* tetragonal AuAgIn(100) surface (I4mm, tetragonal), thickness t = 10.7 Å: HISS+SOC calculated band gap 0.0 eV